{"compound": "Se3 Sr2 Te3", "space_group": "#8", "method": "HSE06", "onset of strong absorption (10 per μm) [eV]": 2.160, "reflectance at 589 nm [%]": 37.10, "refractive index at 589 nm": 4.081, "extinction coefficient at 589 nm": 0.369, "refractive index at 193 nm": 1.718, "extinction coefficient at 193 nm": 1.801}
{"compound": "As1 Au3 Cs1 Rb2 Sb1", "space_group": "#8", "method": "r²SCAN", "onset of strong absorption (10 per μm) [eV]": 2.070, "reflectance at 589 nm [%]": 37.64, "refractive index at 589 nm": 4.093, "extinction coefficient at 589 nm": 0.564, "refractive index at 193 nm": 1.319, "extinction coefficient at 193 nm": 1.190}
{"compound": "β-cristobalite SiO2", "space_group": "#122", "method": "RS-DDH", "onset of strong absorption (10 per μm) [eV]": 11.96, "reflectance at 589 nm [%]": 2.557, "refractive index at 589 nm": 1.381, "extinction coefficient at 589 nm": 0.000, "refractive index at 193 nm": 1.426, "extinction coefficient at 193 nm": 0.000, "lab value": "SiO2 (quartz, P3121): refractive index = 1.553 (at 589.3 nm, 293 K)"}
{"compound": "Ag1 Ga1 Mg2 S2 Se2", "space_group": "#42", "method": "RS-DDH", "onset of strong absorption (10 per μm) [eV]": 3.922, "reflectance at 589 nm [%]": 15.99, "refractive index at 589 nm": 2.333, "extinction coefficient at 589 nm": 0.000, "refractive index at 193 nm": 2.638, "extinction coefficient at 193 nm": 1.060}
{"compound": "As1 Au4 Cs1 P1 Rb1", "space_group": "#22", "method": "PBEsol", "onset of strong absorption (10 per μm) [eV]": 1.197, "reflectance at 589 nm [%]": 42.49, "refractive index at 589 nm": 2.859, "refractive index at 193 nm": 1.505, "extinction coefficient at 193 nm": 1.164}
{"compound": "O4 Sc1 Y1", "space_group": "#8", "method": "r2SCAN-L", "onset of strong absorption (10 per μm) [eV]": 4.297, "reflectance at 589 nm [%]": 13.84, "refractive index at 589 nm": 2.185, "extinction coefficient at 589 nm": 0.000, "refractive index at 193 nm": 2.519, "extinction coefficient at 193 nm": 1.115}
{"compound": "Al1 Br8 Cu2 Ga1", "space_group": "#5", "method": "evGW0@r2SCAN", "onset of strong absorption (10 per μm) [eV]": 4.601, "reflectance at 589 nm [%]": 10.00, "refractive index at 589 nm": 1.925, "extinction coefficient at 589 nm": 0.000, "refractive index at 193 nm": 2.612, "extinction coefficient at 193 nm": 0.293}
{"compound": "Bi1 Rh1 S1", "space_group": "#198", "method": "PBE0", "onset of strong absorption (10 per μm) [eV]": 2.011, "reflectance at 589 nm [%]": 51.02, "refractive index at 589 nm": 5.905, "extinction coefficient at 589 nm": 0.741, "refractive index at 193 nm": 1.364, "extinction coefficient at 193 nm": 2.700}
{"compound": "montroydite (HgO)", "space_group": "Pnma", "method": "mBEEF", "onset of strong absorption (10 per μm) [eV]": 2.812, "reflectance at 589 nm [%]": 21.37, "refractive index at 589 nm": 2.696, "extinction coefficient at 589 nm": 0.233, "refractive index at 193 nm": 1.817, "extinction coefficient at 193 nm": 1.154, "lab value": "refractive index = 2.37 (yellow)"}
{"compound": "Lu1 Nb1 O4", "space_group": "#141", "method": "DD-RSH-CAM", "onset of strong absorption (10 per μm) [eV]": 7.903, "reflectance at 589 nm [%]": 9.489, "refractive index at 589 nm": 1.890, "extinction coefficient at 589 nm": 0.000, "refractive index at 193 nm": 2.193, "extinction coefficient at 193 nm": 0.000}
{"compound": "Na10CuAgAs4", "space_group": "P2/m", "method": "PBEsol", "onset of strong absorption (10 per μm) [eV]": 1.495, "reflectance at 589 nm [%]": 37.38, "refractive index at 589 nm": 3.467, "extinction coefficient at 589 nm": 1.481, "refractive index at 193 nm": 0.787, "extinction coefficient at 193 nm": 1.623}
{"compound": "Mg2SbAsSe6", "space_group": "R3", "method": "rev-vdW-DF2", "onset of strong absorption (10 per μm) [eV]": 1.344, "reflectance at 589 nm [%]": 33.71, "refractive index at 589 nm": 2.967, "extinction coefficient at 589 nm": 1.472, "refractive index at 193 nm": 1.942, "extinction coefficient at 193 nm": 1.914}
{"compound": "Cs1 K1 Li2 Se4 Ti1", "space_group": "#3", "method": "r²SCAN", "onset of strong absorption (10 per μm) [eV]": 2.807, "reflectance at 589 nm [%]": 17.15, "refractive index at 589 nm": 2.414, "extinction coefficient at 589 nm": 0.000, "refractive index at 193 nm": 2.016, "extinction coefficient at 193 nm": 0.965}
{"compound": "rock-salt MgTe", "method": "HSE06", "onset of strong absorption (10 per μm) [eV]": 3.184, "reflectance at 589 nm [%]": 25.12, "refractive index at 589 nm": 3.010, "extinction coefficient at 589 nm": 0.000, "refractive index at 193 nm": 2.045, "extinction coefficient at 193 nm": 2.760}
{"compound": "Cs1 Hg2 Se3 Te1 Tl1", "space_group": "#1", "method": "CAM-B3LYP", "onset of strong absorption (10 per μm) [eV]": 4.874, "reflectance at 589 nm [%]": 14.03, "refractive index at 589 nm": 2.197, "extinction coefficient at 589 nm": 0.000, "refractive index at 193 nm": 2.424, "extinction coefficient at 193 nm": 1.348}
{"compound": "Ag2ZnZrSe4", "space_group": "Fmm2", "method": "HSE06", "onset of strong absorption (10 per μm) [eV]": 2.886, "reflectance at 589 nm [%]": 26.30, "refractive index at 589 nm": 3.106, "extinction coefficient at 589 nm": 0.011, "refractive index at 193 nm": 1.797, "extinction coefficient at 193 nm": 1.250}
{"compound": "Mg4 Se3 Sn1 Te2", "space_group": "#8", "method": "HSE03", "onset of strong absorption (10 per μm) [eV]": 2.187, "reflectance at 589 nm [%]": 35.64, "refractive index at 589 nm": 3.940, "extinction coefficient at 589 nm": 0.289, "refractive index at 193 nm": 1.948, "extinction coefficient at 193 nm": 2.170}
{"compound": "Au4 Ge1 O6 Si1", "space_group": "#1", "method": "GW (G0W0 from PBEsol)", "onset of strong absorption (10 per μm) [eV]": 3.756, "reflectance at 589 nm [%]": 16.11, "refractive index at 589 nm": 2.341, "extinction coefficient at 589 nm": 0.009, "refractive index at 193 nm": 1.976, "extinction coefficient at 193 nm": 1.076}
{"compound": "cubic KTaO3", "method": "LDA", "onset of strong absorption (10 per μm) [eV]": 2.936, "reflectance at 589 nm [%]": 17.81, "refractive index at 589 nm": 2.461, "extinction coefficient at 589 nm": 0.000, "refractive index at 193 nm": 0.716, "extinction coefficient at 193 nm": 1.040, "lab value": "refractive index = 2.2 (at 632.8 nm)"}
{"compound": "rock-salt PbSe", "space_group": "#225", "method": "r²SCAN", "onset of strong absorption (10 per μm) [eV]": 1.688, "reflectance at 589 nm [%]": 49.77, "refractive index at 589 nm": 5.490, "extinction coefficient at 589 nm": 1.264, "refractive index at 193 nm": 0.816, "extinction coefficient at 193 nm": 1.408, "lab value": "refractive index = 4.69 (extrapolated to infinite wavelength)"}
{"compound": "S1 Sb2 Se2", "space_group": "#12", "method": "HSE06+D3(BJ)", "onset of strong absorption (10 per μm) [eV]": 1.370, "reflectance at 589 nm [%]": 54.27, "refractive index at 589 nm": 5.619, "extinction coefficient at 589 nm": 2.312, "refractive index at 193 nm": 0.874, "extinction coefficient at 193 nm": 1.609}
{"compound": "Al1 Bi1 Nb1 O8 Ta1", "space_group": "#3", "method": "TASK", "onset of strong absorption (10 per μm) [eV]": 3.928, "reflectance at 589 nm [%]": 15.00, "refractive index at 589 nm": 2.264, "extinction coefficient at 589 nm": 0.000, "refractive index at 193 nm": 2.376, "extinction coefficient at 193 nm": 1.065}
{"compound": "S3 Te1 Zn4", "space_group": "#8", "method": "PBEsol", "onset of strong absorption (10 per μm) [eV]": 2.998, "reflectance at 589 nm [%]": 24.85, "refractive index at 589 nm": 2.983, "extinction coefficient at 589 nm": 0.113, "refractive index at 193 nm": 1.828, "extinction coefficient at 193 nm": 2.403}
{"compound": "Se4 Te1 Zr1", "space_group": "#10", "system": "Hf_Zr center, 1 in 4", "method": "r2SCAN+rVV10", "onset of strong absorption (10 per μm) [eV]": 1.410, "reflectance at 589 nm [%]": 45.41, "refractive index at 589 nm": 3.625, "extinction coefficient at 589 nm": 2.274, "refractive index at 193 nm": 1.200, "extinction coefficient at 193 nm": 1.699}
{"compound": "Ag1 Br6 Cs2 Cu1", "space_group": "#139", "method": "HSE06", "remark": "doubtful", "onset of strong absorption (10 per μm) [eV]": 0.470, "reflectance at 589 nm [%]": 28.01, "refractive index at 589 nm": 1.037, "extinction coefficient at 589 nm": 1.270, "refractive index at 193 nm": 2.069, "extinction coefficient at 193 nm": 0.401}